amorphous multicomponent oxide with In, Ga and Zn cations in a mole ratio of 10:1:1, In atom (bonded to 5 O at 2.07 to 2.21 Å), no defects, quench #1
functional: HSE06 on r²SCAN geometries
remark: such values missed their lab check, which had only other elements; a learned potential made the glass; the sign means little, as η is near 1
C_Q (e²qQ/h) of ¹¹⁵In: 208 MHz

hydroxylated m-ZrO2(-111) with 4.5 bridging OH/nm², reaction [C4H10O3P]H* + Ru(EtCp)2 → [C4H10O3P]Ru(EtCp)* + EtCpH (Ru(EtCp)2 = bis(ethylcyclopentadienyl)ruthenium) at a full inhibitor layer of butylphosphonic acid (bound by BuPO3H2 + OH* → PC4H10O3* + H2O; 4.5 per nm²), less one molecule per cell,, in-plane cell area 1.33 nm², pressure of the gas 10 Pa
functional: transition-state theory on r²SCAN+rVV10
remark: not checked against measurements; from a constrained structure, not a true saddle; the reference layer relaxed to a lower form; with estimated vibrations
Arrhenius activation energy of the reaction from the adsorbed state at 250 °C: 2.90 eV
log10 A (s⁻¹), reaction from the adsorbed state, 250 °C: 12.5
base-10 logarithm of the unimolecular rate constant from the adsorbed state in s⁻¹ at 250 °C: -15.5
log10 of the back-reaction rate constant in s⁻¹ at 250 °C: 2.5
log10 γ (γ = reaction probability per collision) at 250 °C: -25.5

bare NiSi(010), in the setting Pnma, whose b is the shortest axis, S atom (in CH3S; bonded to C, and to 2 Si of the surface) of reacted MeSH (split into CH3S (on Si) and H (on Si)), coverage 0.89 per nm²
functional: RPBE ΔSCF on r²SCAN+rVV10 geometries
remark: not checked against measurements; the thin slab distorts; the surface is metastable, as it has a lower form; other products may be lower
core-level S 2p3/2 binding-energy shift (relative to S bonded to H and C in gaseous MeSH, after adding the adsorbate-free surface's work function): -2.06 eV

hydroxylated wurtzite ZnO(0001), with 5.6 bridging OH per nm², full inhibitor layer of aniline (bound by aniline + OH* → C6H6N* + H2O), 1.44 nm² cell, 4.9 molecules per nm²
functional: r²SCAN+rVV10
remark: the full layer is unfavourable at 200 °C and 100 Pa
mean N-Zn bond length to the surface: 2.07 Å
mean fragment charge (Bader) for the largest adsorbed piece of a molecule: -0.59 e
change in the cell's dipole moment from the uninhibited surface (positive if its positive end points outward): -1.17 e Å

O_i in amorphous InGaZnO4 generated with a cooling rate of 270 K/ps, Fermi level at the conduction band edge, relative to ½O2
functional: DD-PBE0
remark: a learned potential made the glass; not checked against measurements, and a related check on crystals missed
SD of E_form over sites (charge state 0): 0.21 eV
SD of E_form over sites (charge state -2): 0.38 eV

beta-Si3N4, Ti_i migration, path: the lowest for long-range travel along one line, charge +2
functional: DFT-HSE06
remark: not checked against measurements
migration energy: 0.72 eV
volume of migration, defined as +∂E_m/∂p: 0.1 Å³

Co(cyclo[CCHCHCHCH]) adsorbed on Si-terminated CoSi2(111)
functional: rev-vdW-DF2
nearest surface Si distance from adsorbate Co: 2.38 Å
shortest bond between an Co atom of the adsorbate and an Co atom of the surface: 2.66 Å
nearest surface Si distance from adsorbate C: 1.90 Å
d_max(Co-C) within the adsorbate: 2.13 Å
length of the longest C-C bond within the adsorbed species: 1.45 Å

thermal ALD of Mo on Mo(110) from Mo(PhMe)2, then (CH3)3CNH2, doses: 10 Pa for 2 s then 100 Pa for 10 s, with 5 s purges
functional: a mean-field microkinetic model on optB88-vdW//rev-vdW-DF2 (worse than guessing on published processes)
remark: this model missed its lab check; the model has no sink for the precursor's carbon, so any that stays limits growth; no growth of Mo, with solid C favoured; that may be false, as this functional puts deposition too far uphill
net growth per cycle of molybdenum at a deposition temperature of 200 °C: 0.00 atoms/nm²
net growth per cycle of molybdenum at a deposition temperature of 300 °C: 0.00 atoms/nm²
net growth per cycle of molybdenum at a deposition temperature of 400 °C: 0.00 atoms/nm²

wz-GaN with a cation-site B concentration of 4.17%, single-domain (0001) epitaxial film, +1% biaxial strain, alloy modeled by one Ga46B2N48 SQS
functional: r²SCAN+rVV10
remark: not checked against measurements
piezoelectric stress constant e33: 0.86 C/m²
piezoelectric stress constant e31: -0.32 C/m²
piezoelectric stress constant e15: -0.22 C/m²
effective e31 of a clamped film: -0.53 C/m²

first intermediate in the aqueous cleavage of the W-O bond of WO2(OH)-OWO2OH (a cluster model of WO3) by NH2OH (by its O), 3 further explicit waters, etchant at 1 mol/L, a path on which the metal first binds the new group; at this point: with the bond whole and a new group other than water on the metal
functional: B3LYP-D4/C-PCM
W(central)–O(leaving) bond length: 1.966 Å

monoclinic Ga2O3, pair made of an O vacancy and a N dopant on an O site, charge +2, spin 1/2, on the O site with 4 Ga at a mean 2.01 Å and the O site with 3 Ga at a mean 1.87 Å, about C1 symmetry, nucleus: Ga with 6 O at 1.92 to 2.09 Å, 3.43 Å from the atom with the most spin
functional: PBEsol on HSE06 geometries
⁶⁹Ga nuclear quadrupole coupling eQV_zz/h: 11.8 MHz
spin-up minus spin-down electron count in the atom's Voronoi cell: -0.001 electrons

Se1 Sn3 Zr5 in P6_3/mcm, r2SCAN-optimized geometry
functional: DFT-PBEsol
Fermi velocity averaged over the Fermi surface: 3.57 ×10⁵ m/s

polar orthorhombic (Pca21) Hf0.5Zr0.5O2 with Sc on 6.25% of the cation sites and compensating vacancies on 1.56% of the O sites, (001) film at +2% biaxial strain, one quasi-random Hf15Zr15Sc2O63 cell, single domain, axis 1 the long one and 3 along the polarization as counted from fluorite
functional: DFT (LDA)
remark: not checked against measurements
elastic tensor component C44: 81 GPa
elastic tensor component C55: 77 GPa
elastic tensor component C66: 107 GPa

first transition state in the aqueous cleavage of the Si-N bond of Si(NH2)3-NHSiH3 (a cluster model of silicon nitride) by acetic acid, 3 further explicit waters, etchant at 1 mol/L, associative path; at this point: Si-O forms and H transfer
functional: B3LYP-D4/C-PCM
Si(central)–N(leaving) bond length: 1.713 Å
imaginary frequency magnitude: 126 cm-1
length of the forming Si–O bond: 2.379 Å
angle of the bond being formed to the leaving-group bond: 88 deg

gas-phase reaction La(NEtMe)3 → La(NEtMe)2 + NEtMe
functional: CCSD(T)//PBE0-D3(BJ)
remark: not checked against measurements
BDE at 298 K: 332.9 kJ/mol

N1 Ti1 in Fm-3m, Na diffusion by exchange with a vacancy, Ti-site substitutional–vacancy pair, vacancy also on the Ti site
functional: PBEsol on r²SCAN geometries
remark: not checked against measurements
solute–vacancy binding enthalpy at 0 K (positive when the pair is bound): -0.03 eV

borosilicate glass with an atomic ratio B:Si = 4:15 (modeled as Si30B8O72), reaction Si-O + HF → Si-F + H-O of one molecule with one Si-O bond, bare site, one Si–O bond (1.63 Å, Si–O–Si angle 133°) chosen for a low-lying TS, with 4 O around the Si to be attacked and 2 Si around the leaving O
functional: r²SCAN+rVV10
remark: the glass is a bond-switching model
Bader charge on Si at the site of attack: 3.27 e
leaving O Bader charge: -1.62 e

(100) surface of β-ZrF4, ligand transfer F* + AlCl2(CH3) → Cl* + AlFCl(CH3), which hands Cl to a top Zr atom (originally bonded to 6 F), lateral cell area of 1.54 nm²
functional: ωB97M-V//r²SCAN+rVV10
remark: r2SCAN+rVV10 missed its lab check on barriers; a higher saddle may lie on the way
intrinsic barrier from the adsorbed state: 0.01 eV
TS energy relative to separated reactants: -1.77 eV
energy barrier of the back reaction from the adsorbed products: 0.18 eV
overall activation energy with desorption included, taken as the largest climb from any state to a later one: 1.98 eV

aqueous cleavage of the Si-O bond of SiF2-O in the ring SiF2O(SiH2O)2 (a cluster model of strained SiO2) by acid hydrolysis with H3O⁺, extra explicit waters: 3, etchant: 1 M, mechanism: associative
functional: PBE0-D3(BJ)/SMD//B3LYP-D4
remark: this method missed its lab check; in ωB97M-V/SMD it lies below a neighboring minimum, so is no barrier from that side; probably too high, as the hydronium must stay beside the bond
ΔG_TS1 relative to the sum of the isolated reactants (Si–O bond making, T = 25 °C): 73.4 kJ/mol
TS3 free energy vs. free reactants (H transfer with Si-O bond rupture, 25 °C): 65.0 kJ/mol

L12 Ni3Si
functional: RPBE//rev-vdW-DF2
ΔH_f: -0.43 eV per atom
experimental value: formation enthalpy = -35.5 kcal/mol, or -0.385 eV/atom (β', cubic)

Al in Fm-3m, Ti-S complex (substitutional Ti and off-center substitutional S on two Al sites), periodic simulation cell of 108 sites
functional: DFT-r2SCAN
remark: not checked against measurements; may include binding to the vacancy beside S; the interaction reaches far, so further shells and periodic images may matter; only an order of magnitude, with no vibrational entropy
log10 of the equilibrium association constant K = [XY]/([X][Y]) in dilute solution at 100 °C (pair and free-solute concentrations per host atom): 4.0
log10 of the equilibrium association constant K = [XY]/([X][Y]) in dilute solution at 400 °C (pair and free-solute concentrations per host atom): 2.7

Si, Te-vacancy complex, charge +1, spin 1/2, about Cs symmetry, nucleus: Si with 3 Si at 2.34 Å, with the most spin
functional: DFT-HSE06
remark: the isotropic part lacks core polarization
smallest-magnitude principal value of the ²⁹Si hyperfine tensor: -230 MHz
median-magnitude eigenvalue of A(²⁹Si): -230 MHz
silicon-29 hyperfine interaction along the principal axis of strongest coupling: -401 MHz

pristine W(110), ordered monolayer of the phosphonic acid C12H27O3P (R-PO(OH)2 → RPO3* + H2, R = dodecyl), 4.04 molecules/nm², 2 per cell
functional: rev-vdW-DF2
remark: this kind of calculation missed its lab check; such changes were mostly too negative
Φ_coated − Φ_uncoated: -1.71 eV

isolated system of one neutral bromine atom and one neutral indium atom, lowest-lying state found, measured from the free-atom dissociation limit
functional: scalar-relativistic Hartree-Fock
remark: not checked against measurements
V(r = 0.7 Å): 855.8 eV
V(r = 0.8 Å): 525.7 eV
V(r = 0.9 Å): 321.7 eV
V(r = 1 Å): 200.2 eV
V(r = 1.1 Å): 128.0 eV
V(r = 1.2 Å): 83.82 eV

gas-phase reaction InH2Me → InHMe + H
functional: CCSD(T)//PBE0-D3(BJ)
remark: not checked against measurements
BDE at 298 K: 299.8 kJ/mol

otherwise adsorbate-free GaN(10-10) surface, reaction C2H5* → H* + C2H4(g) (β-hydride elimination; the group's β H atom goes to a surface Ga atom that is two bonds from its site) at two bonded surface atoms (Ga-C2H5 and N-H), 1.32 nm² slab cell
functional: transition-state theory on RPBE//r²SCAN+rVV10
remark: not checked against measurements; the products lie above the transition state
log10(k/s⁻¹) at 700 °C: 5.6
log10(k/s⁻¹) at 900 °C: 6.9
log10(k/s⁻¹) at 1100 °C: 7.9

gas-phase reaction Si(CH3)3(N(CH3)2) + Si(OH)2(OSiH3)2 → Si(CH3)3(OSi(OH)(OSiH3)2) + HN(CH3)2, second reactant: a molecular model of a geminal silanol; surface modeled: silica
functional: ωB97X-D3(BJ)
r(Si–N) of the reacting bond in the first reactant: 1.74 Å
Mayer bond order (MBO) of the reactive Si–N bond in the first reactant: 1.07
Hirshfeld charge of Si in the first reactant: 0.41 e
bond distance d(H–O) (reactant 2, reacting bond): 0.96 Å
Mayer bond order of the reacting H-O bond in the second reactant: 0.93

surface dissociation step COOH* + * → CO2* + H* on Al/Rh-terminated RhAl(110)
functional: RPBE//rev-vdW-DF2
reaction barrier measured from the adsorbed reactant: 1.18 eV

the reaction SiCl3CH2CHCH2* → CH2CHCH2* + SiCl3* on Si-terminated MnP-type RhSi(011) (axes b < a < c)
functional: r²SCAN+rVV10//rev-vdW-DF2
remark: not checked against measurements
ΔE_rxn (species adsorbed separately): -0.82 eV

gas-phase silylation Pt(MeCp)(CH3)3 + SiH4 → Pt(SiH3)(CH3)3 + MeCpH, MeCpH: 1-methylcyclopentadiene
functional: transition-state theory with Eckart tunneling on r²SCAN-D4//ωB97X-D3(BJ)
remark: not checked against measurements
log₁₀[k_∞(100 °C)/(cm³ molec⁻¹ s⁻¹)]: -30.4
log₁₀[k_∞(200 °C)/(cm³ molec⁻¹ s⁻¹)]: -26.9
log₁₀[k_∞(300 °C)/(cm³ molec⁻¹ s⁻¹)]: -24.6
log₁₀[k_∞(400 °C)/(cm³ molec⁻¹ s⁻¹)]: -23.0

the Σ3 (110)/(114)[1-10] asymmetric tilt grain boundary in fluorite NiSi2
functional: DFT-PBEsol
remark: not checked against measurements; the cut leaves faces that lie above the crystal's plain ones
work of separation, W_sep: 2.40 J m⁻²

Al1 N1, W dopant on an Al site, q = +1, S = 2/2, without phonon–carrier scattering, orientational average
functional: HSE06 (partly with r²SCAN force constants) + T-matrix and Boltzmann transport
remark: the same calculation in r2SCAN missed its lab check on dopants that give free carriers; the defect's scattering is probably a little low; leaves out scattering by the defect's spin or reorientation
concentration of defects at which the phonon thermal conductivity at 300 K falls by 10%: 1.4e+18 cm⁻³
concentration of defects at which the phonon thermal conductivity at 300 K falls by 50%: 3.4e+19 cm⁻³